Calculations on Na₂Ni₃O₅(102̄) surface (space group C2/m) with r2SCAN+U+rVV10 yield a surface energy per unit area of 0.77 J m-2. With r²SCAN, we obtain for Pd₂SnAs(210) surface (space group P2₁/c) (remark: on (210), next to Pd) a r2SCAN H₂(g) dissociative chemisorption barrier of 0.74 eV, a dissociative chemisorption energy of H₂ with fragments on neighbouring sites at the r²SCAN level of 0.33 eV and a r2SCAN transition-state energy for H₂ dissociation of 0.74 eV. With HSE06, we obtain for orthorhombic Bi₂SiO₅ (space group Cmc2₁) a calculated E_g (direct) of 4.06 eV, a calculated E_g^SOC of 3.73 eV, a mass density of 7.74 g/cm3 and a signed distance to the hull of all other phases (positive above) of 22 meV/atom. With r²SCAN, we obtain for the (101) surface of WBe12 (space group I4/mmm) a surface energy per unit area of 2.36 J m-2. Calculations on Ca₃UN₄ (space group I4/mmm) with r²SCAN yield a mean atomic volume of 14.7 Å3/atom. Calculations on Fe₈VO₄(PO₄)₇ (space group P1) with r2SCAN+U yield a bulk modulus B of 6 GPa. With r²SCAN, we obtain for Hf4Fe4Ge7 (space group I4/mmm) a net magnetization of 0.00 μ_B/atom. Calculations on the Coᵢ defect in BaSn₂S₃ (space group P2₁/m) with r2SCAN+rVV10, against HSE06's band edges yield a donor level below the CBM of 0.72 eV, an acceptor level above the VBM of 1.27 eV and a depth of the defect's deepest level from the nearer band edge of 0.72 eV.